crystal	symmetry	method	heat of formation [eV atom⁻¹]
tetragonal As₂CoZr	P4/nmm, tetragonal	r2SCAN meta-GGA	-0.72
tetragonal Co₃Ni₁₂Pt	P4/mmm, tetragonal	r2SCAN meta-GGA	-0.01
tetragonal CoCr₂Pd₉	P4/mmm, tetragonal	r2SCAN meta-GGA	-0.10
orthorhombic B₄Nb₃Ti₃	Amm2, orthorhombic	r2SCAN meta-GGA	-0.69
trigonal NiPd₃Se₆Tl₂	P-3m1, trigonal	r2SCAN meta-GGA	-0.46
triclinic C₄H₁₀I₃NZr	P-1, triclinic	r2SCAN+rVV10	-0.39
La2Pt3AuSb4	P-4m2	r2SCAN meta-GGA	-0.91
orthorhombic CoGe₃La₂	Fmmm, orthorhombic	r2SCAN meta-GGA	-0.74